First-principles data

PET-OMAD-S (machine-learned potential) run on trigonal Ti₃Mo₂Zr₃C₈ in P3m1 finished: c44 = 50.95 GPa, Poisson's ratio (Voigt–Reuss–Hill average) = 0.396, polycrystalline longitudinal elastic wave velocity vl = 6.388 km s⁻¹, transverse wave speed cT in a polycrystalline solid = 2.648 km s⁻¹, elastic Debye temperature θD = 371.1 K
rMS-RPBEl run on monoclinic Sc₆Bi₂SbS₃ in C2/m, +1.6% uniaxial strain along [010] finished: volume per atom = 22.2 A^3/atom